Ti3NbCN3 (space group P4mm) was studied in DFT-HSE06, where its near-Fermi-level density of states (DOS, window half-width ≈ 0.2 eV) equals 0.302 states/eV per atom. Within DFT-PBEsol, hafnium niobium phosphide (HfNbP2) (space group R3m, No. 160) is found to have a near-Fermi-level density of states (DOS, window half-width ≈ 0.2 eV) of 0.551 states/eV per atom, an average electron speed at the Fermi level of 4.206 10⁵ m/s, a polycrystalline shear modulus in the Voigt-Reuss-Hill approximation of 83.12 GPa, an isotropic Young's modulus in the Voigt–Reuss–Hill (VRH) scheme of 214.5 GPa, a second-order elastic constant C11 of 258.5 GPa and a second-order elastic constant C12 of 90.89 GPa.